formula; symmetry; system; method; remark; surface energy [J/m²]
Zr8N2O3(110) surface; No. 12; 11.0 Å film; GGA-PBEsol; -; 2.13
Ta8Nb3; C2/m; (110) surface, 8.9 Å film; PET-OMat-S (machine-learned potential); -; 2.37
Ca-Pt-Au compound Ca3Pt2Au; No. 65; (010) slab, 14.7 Å film; MACE-MPA-0 (machine-learned potential); -; 0.74
Zr-Ir-Cu compound Zr6IrCu5; No. 65; (010) slab, 20.4 Å film; r2SCAN+SOC; doubtful: it includes the strain energy of another functional's geometry; 1.72
Au-Cu compound Au8Cu; No. 139; (001) slab, 7.9 Å film; r2SCAN+D3(BJ); doubtful: it includes the strain energy of another functional's geometry; 1.53
Zr-In compound Zr5In; No. 65; (010) slab, 6.8 Å film; r2SCAN+D3(BJ); doubtful: it includes the strain energy of another functional's geometry; 2.08
Ta-Mo compound Ta2Mo; No. 12; (100) slab, 4.0 Å film; N12; doubtful: it includes the strain energy of another functional's geometry; 3.23
Ti2TaRu3; Cmmm; (010) surface, 13.0 Å film; PET-OMat-S (machine-learned potential); -; 2.24
Ca-Pt-Al compound CaPtAl; No. 62; (100) slab, 10.6 Å film; r2SCAN+D3(BJ)-ATM+SOC; doubtful: it includes the strain energy of another functional's geometry; 1.49
scandium zirconium nitride ScZr5N6; No. 12; (010) slab, 9.6 Å film; GGA-PBEsol; -; 3.03
zirconium tantalum nitride Zr4TaN4; No. 87; (001) slab, 4.6 Å film; r²SCAN; -; 1.70
rubidium gallium iodide Rb4GaI5; No. 79; (100) slab, 11.2 Å film; PET-OMat-S (machine-learned potential); -; 0.08
Zr-Co-Sn compound Zr2Co2Sn; No. 65; (100) slab, 7.8 Å film; PET-OMat-S (machine-learned potential); -; 1.58
Ta-Ga-Al compound TaGa2Al; No. 139; (100) slab, 3.8 Å film; r²SCAN; -; 1.83
Ti-Ni-Cu compound TiNi4Cu3; No. 139; (100) slab, 7.3 Å film; HSE; doubtful: it includes the strain energy of another functional's geometry; 1.92
GaO; P41212; (001) surface, 9.0 Å film; r2SCAN+SOC; -; 1.77
ScBi2S4Cl; C2/m; (010) surface, 3.9 Å film; GGA-PBEsol; -; 0.35
Au2Cu3Al2; C2/m; (001) surface, 6.3 Å film; PET-OMAD-S (machine-learned potential); -; 1.18
Ru-Co-Ni-Al compound Ru2CoNiAl4; No. 139; (100) slab, 10.4 Å film; rev-vdW-DF2; doubtful: it includes the strain energy of another functional's geometry; 2.31
Sc4SiPS2(100) surface; No. 119; 13.1 Å film; MACE-MPA-0 (machine-learned potential); -; 0.73
Pd-Cu compound Pd8Cu; No. 139; (110) slab, 5.8 Å film; r²SCAN; -; 1.70
tin selenide Sn3Se4; No. 12; (110) slab, 3.8 Å film; GGA-PBEsol; -; 0.36
barium calcium sulfide Ba2CaS3; No. 71; (001) slab, 13.0 Å film; PET-MAD-S 1.6+D3(BJ) (machine-learned potential); -; 0.82
zirconium cobalt germanide ZrCo4Ge6; No. 121; (001) slab, 8.5 Å film; SevenNet-l3i5 (machine-learned potential); -; 0.95
Ba2CdB2O6; C2/m; (100) surface, 8.5 Å film; mBEEF; doubtful: it includes the strain energy of another functional's geometry; 0.69
ordered In0.6Al0.4As0.2Sb0.8(100) surface; No. 5; 5.0 Å film; r²SCAN; -; 0.76
CdTe (cadmium telluride); No. 136; (110) slab, 8.4 Å film; Stillinger-Weber (force field); -; 0.57
Mg3Zn3Ga2; Cmcm; (010) surface, 10.2 Å film; PET-OMAD-S (machine-learned potential); -; 0.70
InGaBSb3(100) surface; No. 44; 8.3 Å film; PET-MAD-S 1.6 (machine-learned potential); -; 0.51
Cu-In compound CuIn3; No. 11; (110) slab, 10.6 Å film; HSE; doubtful: it includes the strain energy of another functional's geometry; 0.56
calcium oxide CaO4; No. 10; (110) slab, 9.1 Å film; r²SCAN; doubtful: it includes the strain energy of another functional's geometry; 0.42
magnesium zinc tungsten nitride MgZn2WN4; No. 121; (100) slab, 9.4 Å film; r²SCAN; -; 2.35